DFT results

With HSE06, we obtain for WTmN₃ (C2/c) (remark: 4f levels left out) a theoretical band-gap energy of 3.25 eV. Calculations on Sr3Ni2In3 (C2/m) with r²SCAN yield a magnetic moment of 0.00 μB/atom. With r²SCAN, we obtain for RuNiY₂ (Fm3̄m) a shear modulus G of 49 GPa and a modulus of elasticity in tension of 126 GPa. Calculations on Co₁₅Ti₈Si₈ (F4̄3m) with r²SCAN yield an E_form of -0.68 eV per atom. Calculations on Ga₂CuAsSe₂ (I4̄m2) with r²SCAN yield a cell volume per atom of 22.1 Å3/atom. Calculations on Na₈GdGa₅Ge₆O₂₄B₂H₈ (P4̄) with PBE0 yield a cell volume per atom of 14.5 Å3/atom. In the lab, B2O3 (phase not stated) shows a band gap of 9.0 eV. With r²SCAN, we obtain for B₂O₃ (P6̄) a theoretical band-gap energy of 6.60 eV. Calculations on a MoBi₂O₅Cl₂(001) slab (C2/m) with band alignment in G0W0 (on r²SCAN's bands) yield a quasiparticle ionisation energy (IE) from G_0W_0 of 9.44 eV and a G0W0 electron affinity of 5.54 eV. Calculations on MnCs₂Se₂ (P4₂/m) with HSE06 yield a theoretical band-gap energy of 2.65 eV. Calculations on Mg15NiSi16As32 (P2) with r²SCAN yield a cell volume per atom of 23.2 Å3/atom. With r²SCAN+U, at the ground state's structure, we obtain for AcNaN₂H₂ (Cm) an estimated depth of the Ce³⁺ 5d level below the conduction band edge of -0.20 eV. Calculations on CoKO (I4/mmm) with r²SCAN yield a cell volume per atom of 19.7 Å3/atom.